Simulation summary

[LAK on r²SCAN geometries] a-InGaZnO4 model prepared by cooling at 3 K/ps, Ga atom (bonded to 4 O; 3.69 Å from the defect) at an O vacancy (charge 0; the missing O was bonded to 1 In, 1 Ga and 2 Zn; nearest metals Ga at 1.7 Å, Zn at 1.7 Å, In at 2.6 Å, Zn at 2.8 Å and Ga at 3.7 Å) (remark: such values missed their lab check; a learned potential made the glass): quadrupole coupling C_Q of ⁷¹Ga = 5.3 MHz